DFT results

* monoclinic BeSrGeO₄ (space group Cc): r2SCAN meta-GGA formation energy -2.64 eV/atom
* orthorhombic CdCa₂O₃ (space group Immm): HSE06 hybrid DFT calculated least direct gap 4.17 eV, calculated band gap with spin-orbit coupling 3.62 eV
* tetragonal OsTl₂O₆ (space group P4₂/mnm): PBE0 volume 13.2 Å³/atom
* trigonal Sc₄AuZn₈Ag₃O₁₆ (space group P3̄m1): r2SCAN meta-GGA electron mass in the lightest direction 0.39 mₑ, electron mass in the heaviest direction 0.66 mₑ, electrons' distance to the next band at their edge 1.24 eV, electrons' least distance to the next band, among the states near their edge 1.05 eV, distance from the electrons' edge to the other spin's 0.00 eV, hole mass in the lightest direction 1.43 mₑ
* triclinic MoGa₈Ag₇Te₄S₁₂ (space group P1): r2SCAN meta-GGA magnetic moment 0.00 μB/atom
* orthorhombic ZnCdAsCl (space group Pna2₁): r2SCAN meta-GGA magnetic moment 0.00 μB/atom
* In16Mo7SeO48 (space group Cmmm): r2SCANh magnetic moment 0.00 μB/atom
* orthorhombic TaUC₂ (space group Pnma), (212) face: r2SCAN meta-GGA surface energy 2.63 J/m2
* trigonal InTa₃₅TiSi₁₇C₁₈ (space group P3m1), (101̄1) face: r2SCAN meta-GGA surface energy 2.28 J/m2
* gamma titanium aluminide: r2SCAN meta-GGA bulk modulus 114 GPa [measured: TiAl (γ, P4/mmm): bulk modulus = 110 GPa (298 K)]
* hexagonal PtRu₃ (space group P6̄m2): r2SCAN meta-GGA shear modulus 148 GPa, Young's modulus 384 GPa
* triclinic InFe₁₅CaSi₁₅O₄₈ (space group P1): r2SCAN+U density 4.10 g/cm³, energy above competing phases 23 meV/atom